Computed values

Task: estimate the PBEsol result for a neutral Cr vacancy defect (VCr) in CeCr4Mn3O12 in Im-3 (40-atom host supercell) (remark: not the ground state; doubtful: the average over energy may be far from the value at the Fermi level itself, and can even change the other way).
Answer: density of states within about 0.4 eV of the Fermi level 0.473 states/eV per atom

Q: What does r2SCAN+rVV10 give for a neutral K vacancy defect (VK) in CsKNiC4N4 in C2/c (44-atom host supercell)?
A: The net spin moment of the cell is 1 μB and the largest spin moment on one atom is 0.282 μB.